* Ge4C (space group R-3m): r2SCAN formation energy per atom 0.48 eV/atom
* V6TeSe (space group Pm-3): PBEsol formation energy per atom -0.25 eV/atom